{"formula": "BaMg2Ag2Ga2", "sg": "R-3m", "xc": "r2SCAN", "nearest neighbours (Ag–Ga) [Å]": 2.70, "nearest neighbours (Mg–Ag) [Å]": 2.77, "nearest neighbours (Ba–Ga) [Å]": 3.51}
{"formula": "URhGa", "sg": "P6̄2m", "xc": "r2SCAN", "nearest neighbours (Rh–Ga) [Å]": 2.61, "nearest neighbours (U–Rh) [Å]": 2.90}